Simulation summary

* amorphous HfO$_2$ with 6.7 OH/nm², reaction MoO2Cl2 → MoO2Cl* + Cl* at a full inhibitor layer of acetylacetone (enol) (bound by Hacac + OH* → C5H7O2* + H2O; 3.3 per nm²), less one molecule per cell,, 1.19 nm² surface unit cell, gas-phase pressure of 10 Pa: transition-state theory on r²SCAN+rVV10 (remark: not checked against measurements; from a constrained structure, not a true saddle; one patch of a glass that a learned potential made; the inhibitors move aside, over an unknown barrier; the product can fall back, so it assumes a further step that takes 1 s; the top may be a constrained point on the way into the layer; the top of the way in, as none of the reaction's own was located; with estimated vibrations) log₁₀ of the net reaction rate per surface site (s⁻¹) at 250 °C, side reactions ignored -1.5
* W(110) (clean surface), reaction [C2H5O]* + HfCl4 → Cl* + [C2H5O]HfCl3 at a full inhibitor layer of (3-aminopropyl)triethoxysilane (bound by APTES → SiC7H18NO2* + C2H5O*; 1.3 per nm²), 1.48 nm² surface unit cell, gas-phase pressure of 10 Pa: transition-state theory on rev-vdW-DF2//r²SCAN+rVV10 (remark: not checked against measurements; the reference layer relaxed to a lower form; with estimated vibrations) log₁₀ of the net reaction rate per surface site (s⁻¹) at 150 °C, side reactions ignored -9.0, log₁₀ of the net reaction rate per surface site (s⁻¹) at 250 °C, side reactions ignored -7.5, log₁₀ of the net reaction rate per surface site (s⁻¹) at 350 °C, side reactions ignored -6.5